Calculated properties

- W(110), with half a layer of O in threefold hollows (2×1), surface W atom (bonded to 2 O, H and 10 W; 1.2 Å below the adsorbate-free surface's top heavy atom; one of 2 alike) beside the adsorbed product of the step H2 → H* + H* (H2 dissociates at a bond to H), coverage 0.88 per nm²: RPBE ΔSCF on r²SCAN+rVV10 geometries (remark: its lab check passed, but had no case like this; the product may have lower forms) W 4f7/2 core-level binding energy relative to E_F (calibrated against one experimental peak) 31.77 eV, tungsten 4f7/2 core-electron binding energy shift (ΔCEBE) from the same level in the substrate 0.38 eV